| formula | space group | functional | distance to the next valence band [eV] |
|---|---|---|---|
| monoclinic C12H8Cl2N4Pd | P2_1/c, #14 | r2SCAN+rVV10 | 0.00 |
| rhombohedral HfIn2Br6 | R-3, #148 | r2SCAN+rVV10 | 0.22 |
| rhombohedral GaYPo2 | R-3m, #166 | r2SCAN+rVV10 | 1.19 |
| monoclinic SrS3O10 | P2_1/c, #14 | r²SCAN | 0.00 |
| monoclinic YK2SbTe4 | P2/m, #10 | r2SCAN+rVV10 | 0.27 |
| monoclinic Y3NS3 | P2_1/c, #14 | r²SCAN | 0.00 |
| monoclinic AuCs6H5 | C2/m, #12 | r2SCAN+rVV10 | 0.21 |
| monoclinic PbLiCsCl4 | P2_1/m, #11 | r2SCAN+rVV10 | 0.00 |
| C8H14N4O6P2 | P-1 | r2SCAN+rVV10 | 0.18 |
| tetragonal TiBa4P4 | P4_2/nmc, #137 | r2SCAN+rVV10 | 0.00 |
| orthorhombic ScCd2NaF8 | Cmmm, #65 | r²SCAN | 0.14 |
| monoclinic InRbO | C2/m, #12 | r2SCAN+rVV10 | 0.75 |
| orthorhombic Ce2NaN3 | Immm, #71 | r²SCAN | 0.02 |
| hexagonal lutetium scandium oxide | P6_3/mmc, #194 | r²SCAN | 0.15 |
| trigonal Ti2Ac3LiO9 | P-3m1, #164 | r²SCAN | 0.00 |
| monoclinic Cd2Ge3O8 | C2/m, #12 | r²SCAN | 0.25 |
| tetragonal Pd2BaO3 | I4_1/amd, #141 | r²SCAN | 0.00 |
| trigonal CaRb3Ge2Cl9 | P-3m1, #164 | r2SCAN+rVV10 | 2.04 |
| rhombohedral aluminium oxide | R3m, #160 | r²SCAN | 0.91 |
| CsNaZrSe3 | Cmcm | r2SCAN+rVV10 | 0.08 |
| monoclinic MgNaCsTe2 | C2/m, #12 | r2SCAN+rVV10 | 0.10 |
| rhombohedral HfSc3Rb3Se8 | R-3m, #166 | r2SCAN+rVV10 | 0.00 |
| monoclinic C16H13ClOS | Cc, #9 | r2SCAN+rVV10 | 0.17 |
| rhombohedral RhScSr3O6 | R-3c, #167 | r²SCAN | 0.09 |